DFT results

When a surface Ir atom (bonded to 9 Ir, and to Al of the adsorbate; level with the adsorbate-free surface's top heavy atom) beside intact adsorbed AlMeCl2 on clean (111) surface of iridium (coverage 0.98 × 10¹⁴ cm⁻²) is calculated with PBEsol ΔSCF on r2SCAN+rVV10 geometries (remark: its lab check passed, but had no case like this), the core-level Ir 4f7/2 binding energy (from the Fermi level, calibrated to one measured line) is 60.30 eV and the core-level Ir 4f7/2 binding-energy shift (relative to the substrate's own line) is -0.51 eV.